hexagonal AgTaSe2 [P63mc, hexagonal] by r2SCAN+rVV10 → magnetic moment 0.00 μB/atom
ferroelectric Pb5Al3F19 by r2SCAN meta-GGA → magnetic moment 0.00 μB/atom